Simulation summary

When a neutral Se vacancy (next to 2 Bi and 1 Sb) in a sheet of BiSbSe2Te (20-atom cell) is calculated with DFT (LDA), the electron affinity is 4.74 eV.
We ran DFT-PBE on a (11-20)-oriented surface of Cd2 Mg2 Se3 Te1 in No. 156 (8.8 Å film) and found that its electron affinity is 3.98 eV.